Simulation summary

Task: estimate the r²SCAN on HSE06 geometries result for Y on Si's site in beta-Si3N4 (P63/m) (charge 0, spin 1/2, about Cs symmetry).
Answer: total spin population on the N atoms 1.01 electrons, total spin population on the Si atoms 0.00 electrons and total spin population on the Y atoms -0.01 electrons